Simulation summary

optPBE-vdW run on Al2 Fe1 Sc1 in Cmcm, #63, FM state finished: density of states within about 0.4 eV of the Fermi level = 0.920 states/eV per atom, largest spin moment on one atom = 0.000 μB
HSE run on BaIn in Cmcm (remark: doubtful: it relaxed to a cell whose proportions differ from the given one's by over 8%) finished: density of states within about 0.4 eV of the Fermi level = 0.672 states/eV per atom, energy relative to the P-1 structure = 31.63 meV/atom
LAK run on Zr3W3C5 in Cm, +1% biaxial strain in the (001) plane finished: density of states within about 0.4 eV of the Fermi level = 0.361 states/eV per atom
SCAN+rVV10 run on As2 B3 In3 N4 in Amm2, #38 (remark: doubtful) finished: density of states within about 0.4 eV of the Fermi level = 0.176 states/eV per atom
HSEsol run on Ru6 Ta5 W1 in Immm, #71 finished: density of states within about 0.4 eV of the Fermi level = 0.390 states/eV per atom
r²SCAN run on Ir4Cu5Al3 in P3m1 finished: density of states within about 0.4 eV of the Fermi level = 0.504 states/eV per atom
mBEEF run on WSi2 in Pnma, +1.6% biaxial strain in the (001) plane finished: density of states within about 0.4 eV of the Fermi level = 0.097 states/eV per atom
TASK run on Ag1 Cu2 P1 Te4 in Ama2, #40 finished: density of states within about 0.4 eV of the Fermi level = 0.428 states/eV per atom
OFR2 run on Cr4 Se8 Zr1 in P-3m1, #164, (0001) plane strained biaxially by +1.5% finished: density of states within about 0.4 eV of the Fermi level = 0.346 states/eV per atom, spin polarisation near the Fermi level = 59.73 %, largest spin moment on one atom = 2.910 μB
r²SCAN run on Co1 Ge1 Si1 in Pnma, #62, uniaxial strain ∥ [010]: +2%, transverse dimensions constant finished: density of states within about 0.4 eV of the Fermi level = 0.588 states/eV per atom, energy relative to the unstrained cell = 4.018 meV/atom, uniaxial stress, positive in tension = 4.479 GPa
DFT-LDA run on Ga1 Ni9 Sc2 in P4/mmm, #123, (001) plane strained biaxially by +1.2% finished: density of states within about 0.4 eV of the Fermi level = 1.027 states/eV per atom, spin polarisation near the Fermi level = -2.53 %, largest spin moment on one atom = 0.047 μB
BEEF-vdW run on N6 Ta5 Zr3 in C2/m, #12, using the Ta5Nb3N6 cell parameters finished: density of states within about 0.4 eV of the Fermi level = 0.427 states/eV per atom
SG4 run on Sc3In3SnSe8 in R-3m, at 4 GPa finished: density of states within about 0.4 eV of the Fermi level = 0.255 states/eV per atom
HSE run on Al1 Ni12 Si3 in P4/mmm, #123, +4.5% strain applied along the [001] axis finished: density of states within about 0.4 eV of the Fermi level = 0.490 states/eV per atom, energy relative to the unstrained cell = 10.69 meV/atom, uniaxial stress, positive in tension = 8.212 GPa
GGA-PBEsol run on Bi2 P6 Sn3 in R3m, #160 finished: density of states within about 0.4 eV of the Fermi level = 0.280 states/eV per atom
HSE run on Al8 Co1 Ni1 Rh6 in I4/mmm, #139, +3% equibiaxial strain in (001), other strain components zero finished: density of states within about 0.4 eV of the Fermi level = 0.253 states/eV per atom, energy relative to the unstrained cell = 32.94 meV/atom, mean in-plane stress, positive in tension = 12.82 GPa
r2SCAN+D3(BJ) run on C12H8N2Te4 in P-1, at 0.5 GPa finished: density of states within about 0.4 eV of the Fermi level = 0.084 states/eV per atom
rMS-RPBEl run on Al3 Hf2 Ru1 in P6_3/mmc, #194, +2.4% strain applied along the [11-20] axis finished: density of states within about 0.4 eV of the Fermi level = 0.742 states/eV per atom
GGA-PBEsol run on As1 Sb2 Te1 in P2/m, #10, ordered P2/m structure with 67% unlike-atom pairs finished: density of states within about 0.4 eV of the Fermi level = 0.560 states/eV per atom, energy relative to the R-3m order = 58.64 meV/atom
SOGGA11 run on Ag10 S1 Se1 Te4 in C2, #5, external pressure of 1.5 GPa finished: density of states within about 0.4 eV of the Fermi level = 0.373 states/eV per atom
r2SCAN+D3(BJ) run on Mo1 Nb2 S8 Ta1 in Pmm2, #25, +0.5% strain applied along the [100] axis finished: density of states within about 0.4 eV of the Fermi level = 0.536 states/eV per atom, energy relative to the unstrained cell = 0.238 meV/atom, uniaxial stress, positive in tension = 0.882 GPa
r²SCAN run on Hf1 P4 Zr3 in P-3m1, #164, +1.12% [11-20]/[1-100] shear strain finished: density of states within about 0.4 eV of the Fermi level = 0.296 states/eV per atom, energy relative to the unstrained cell = 0.477 meV/atom, shear stress = 0.738 GPa
GGA-PBEsol run on Co1 Fe6 Mn1 Ni6 Pt2 in Cm, #8 finished: density of states within about 0.4 eV of the Fermi level = 1.139 states/eV per atom, spin polarisation near the Fermi level = -27.84 %, largest spin moment on one atom = 2.966 μB
vdW-DF2 run on Al3 B5 P1 Sb7 in Pmm2, #25, -1.6% strain applied along the [100] axis finished: density of states within about 0.4 eV of the Fermi level = 0.083 states/eV per atom
GGA-PBEsol run on La3TiAl2O9 in P-3m1, at 3 GPa finished: density of states within about 0.4 eV of the Fermi level = 0.332 states/eV per atom, spin polarisation near the Fermi level = 43.80 %, largest spin moment on one atom = 0.504 μB
GAM run on PdNi5Te6Se2 in R3m, -1% biaxial strain in the (0001) plane finished: density of states within about 0.4 eV of the Fermi level = 0.622 states/eV per atom
r2SCAN+rVV10 run on Al1 Ni12 Sb3 in P4/mmm, #123 finished: density of states within about 0.4 eV of the Fermi level = 0.659 states/eV per atom
TM run on Co2 Pt1 Sc1 in P4/mmm, #123, moments aligned ↑↑↓↓ finished: density of states within about 0.4 eV of the Fermi level = 0.774 states/eV per atom, largest spin moment on one atom = 1.442 μB, energy relative to the parallel start = -6.904 meV per Co atom
MS-B86bl run on Co1 Ni1 Ta4 in F222, #22 finished: density of states within about 0.4 eV of the Fermi level = 0.888 states/eV per atom
r²SCAN run on Cu2 Si1 Te3 in Cm, #8, Imm2 site ordering finished: density of states within about 0.4 eV of the Fermi level = 0.152 states/eV per atom, energy relative to the Cc order = 2.562 meV/atom
DFT-LDA run on B1-MoN in Fm-3m finished: density of states within about 0.4 eV of the Fermi level = 0.807 states/eV per atom
r²SCAN run on Mg1 Pt9 Zr2 in P4/mmm, #123, using the MgTi2Pt9 cell parameters finished: density of states within about 0.4 eV of the Fermi level = 0.474 states/eV per atom